With r2SCAN+rVV10, we obtain for an isolated Ta atom on suspended defect-free single-layer h-BN, strained 6% biaxially in tension (remark: not checked against measurements; assumes that the spin changes freely) a penetration barrier through the sheet from the landing site of 1.76 eV.

With HSE06 ΔSCF on r2SCAN+rVV10 geometries, we obtain for an F atom (in ClF; bonded to Cl) of reacted ClF3 (split into ClF (on O) and 2 × F (on Hf)) on pristine (001) facet of m-HfO2 (coverage 0.95 per nm²) (remark: not checked against measurements; the surface is metastable, as it has a lower form; other products may be lower; less sure, as electrons probably drifted into a level that the hole pulls down) a F 1s core-electron binding-energy shift relative to molecular ClF3 in the gas phase, F bound to Cl, mean over 3 atoms of -3.23 eV.

Calculations on La migration by the vacancy mechanism in TaN (space group P-62m) (on Ta's site, paired with a vacancy of Ta) with r²SCAN (remark: not checked against measurements; may not be converged with the cell's size; a structure wasn't relaxed in its final electronic state) yield a solute–vacancy binding energy (positive = attractive) of 0.56 eV.

With r2SCAN with semicore states, we obtain for a Zn atom (bonded to 4 O at 1.92 to 2.02 Å) in a-InZnO (In:Zn = 2:1) (defect-free, quenched sample 5) (remark: such values missed their lab check; a learned potential made the glass) a C_Q (e²qQ/h) of ⁶⁷Zn of 16.8 MHz.

With r2SCAN-D4//ωB97X-D3(BJ), we obtain for the gas-phase dissociative ionization e⁻ + MgCp2(OH2) → MgCp2⁺ + H2O + 2 e⁻ (remark: not checked against measurements) a reaction threshold energy from thermochemistry at 0 K of 7.93 eV.

With B3LYP-D4/C-PCM, we obtain for the intermediate in the aqueous cleavage of the Sn-O bond of Sn(CH3)(OH)2-OSn(OH)2CH3 (a cluster model of a tin-oxo resist) by H3PO4 (3 further explicit waters, etchant at 1 mol/L, a path on which the metal first binds the new group; at this point: with the bond whole and a new group other than water on the metal) an internuclear distance of the scissile Sn–O bond to the leaving group of 2.148 Å.

With HSE06 on r2SCAN geometries, we obtain for heavily zirconium-doped GaN (P63mc, 2.78% of the gallium replaced, 1.2×10²¹ dopant atoms/cm³) (periodic array of neutral dopants, at the undoped r2SCAN lattice, no spin-orbit coupling) (remark: this method missed its lab check) a computed Δ(EC − EV) on doping for the host-like band edges of -0.034 eV.

With r²SCAN, we obtain for an O atom (bonded to 2 In, 1 Ga and 1 Zn; 2.75 Å from the defect) at an O vacancy holding one H (charge +1; as H on metal; the missing O was bonded to 1 In and 2 Zn; nearest metals Zn at 1.9 Å, In at 1.9 Å, Zn at 1.9 Å, Ga at 3.5 Å and Ga at 3.7 Å) in amorphous InGaZnO_x (In/Ga/Zn molar ratio 1/2/1) (remark: not checked against measurements; a learned potential made the glass; includes a lasting rearrangement of the glass; without the cell's charged background, about 0.2 eV higher per unit of positive charge; with the core hole its sign may differ) a ΔEB(O 1s, initial state) with respect to the pristine-film O average of 0.13 eV and an initial-state O 1s core-level shift (CLS) from the same atom's binding energy in the pristine structure of 0.11 eV.

With r2SCAN-D4//ωB97X-D3(BJ), we obtain for the gas-phase dissociative ionization e⁻ + NbCl4(NHtBu) → NbCl4 + NHtBu⁺ (rearranged) + 2 e⁻ (remark: not checked against measurements) a reaction threshold energy from thermochemistry at 0 K of 7.68 eV.

Calculations on an O atom (bonded to 3 Ga at 1.82 to 1.99 Å) (the lower in coupling of 2 such) in Ga2O3 (amorphous) (defect-free, quenched sample 8) with LAK on r2SCAN geometries (remark: such values missed their lab check; a learned potential made the glass) yield a ¹⁷O C_Q of 4.77 MHz.

Calculations on an ordered monolayer of the phosphonic acid C8H19O3P (R-PO(OH)2 → RPO3* + H2, R = octyl) on bare Rh(111) (4.6 molecules per nm², 2 per cell) with r2SCAN+rVV10 on rev-vdW-DF2 geometries (remark: this kind of calculation missed its lab check; such changes were mostly too negative) yield a work function difference (coated minus uncoated) of -0.95 eV.

Calculations on the gas-phase protolysis Rh(CH2CHCH2)(CO)2 + PH3 → Rh(PH2)(CO)2 + CH3CHCH2 with ωB97X-D3(BJ) yield an entropy change at 298 K and 1 bar from the separated reactants to the singlet activated complex of step 2 of 2 of -149.8 J/(mol K) and a zero-point correction to the barrier measured from the separated reactants for step 2 of 2 on the singlet pathway of 3.3 kJ/mol.

Calculations on a Ga atom (bonded to 4 O; 3.98 Å from the defect) at an O vacancy with one H 2.5 Å away (charge -1; as H on metal; the missing O was bonded to 2 In and 2 Zn; the metals nearest to the vacant site are In at 1.7 Å, Zn at 1.8 Å, In at 2.1 Å, Zn at 2.3 Å and Ga at 3.4 Å) in amorphous InGaZnO4 with a low mass density of 5.24 g cm⁻³ with r²SCAN (remark: not checked against measurements; a learned potential made the glass; it may ionize in a larger cell; metals trap two of the electrons, and in HSE06 such forms are almost never as stable as charge +1; without the cell's charged background, about 0.2 eV higher per unit of positive charge; with the core hole its sign may differ) yield a ΔEB(Ga 1s, initial state) with respect to the pristine-film Ga average of -0.28 eV and an initial-state Ga 1s core-level shift (CLS) from the same atom's binding energy in the pristine structure of -0.03 eV.

Calculations on the lanthanum–chlorine complex (La_Zr–Cl_O) in m-ZrO2 (charge -1, spin 1/2, on the O site with 3 Zr at a mean 2.09 Å, about C1 symmetry, nucleus: Cl with 2 Zr at 2.46 to 2.49 Å, 2 O at 2.60 to 2.67 Å and 1 La at 2.78 Å, part of the defect, 2.49 Å from the atom with the most spin) with HSE (remark: the sign means little, as η is near 1) yield a quadrupolar coupling constant CQ of chlorine-35 of -12.0 MHz and an asymmetry parameter η of 0.98.

Calculations on an O atom (bonded to 3 In; 3.49 Å from the defect) at an O vacancy (charge +2; the missing O was bonded to 3 In; nearest metals In at 1.9 Å, In at 2.1 Å, In at 3.0 Å, In at 3.6 Å and In at 3.7 Å) in amorphous In-Zn oxide (In:Zn = 5:1) with LAK on r2SCAN geometries (remark: such values missed their lab check; a learned potential made the glass; includes a lasting rearrangement of the glass) yield a ¹⁷O C_Q of 5.45 MHz.

With DD-PBE0 on HSE06 geometries, we obtain for the tungsten–aluminum complex (W_Hf–Al_Zr) in HfZrO4 (space group Pc) (polar orthorhombic phase, Hf and Zr in alternate (001) planes, charge -3, spin 1, about C1 symmetry) a total net spin on aluminum atoms of 0.01 electrons, a total net spin on hafnium atoms of 0.05 electrons, a total net spin on oxygen atoms of 0.42 electrons, a total net spin on tungsten atoms of 1.57 electrons and a total net spin on zirconium atoms of -0.04 electrons.